Simulation summary

| crystal | case | method | ZPE(TS) − ZPE(adsorbed reactant) [eV] | zero-point energy difference, transition state minus isolated reactants [eV] | ΔZPE_ads (before reaction) [eV] | ΔE_ZPE (separated reactants → separated products) [eV] |
|---|---|---|---|---|---|---|
| α-quartz SiO2(0001) with 9.7 F per nm² | etch step (*O)SiF3 + H2O(g) → *OH + SiF3(OH)(g) (H2O breaking the last Si-O back bond; once the site has reacted with 1 HF), 1.44 nm² cell | r2SCAN+rVV10 | -0.06 | 0.01 | 0.07 | 0.04 |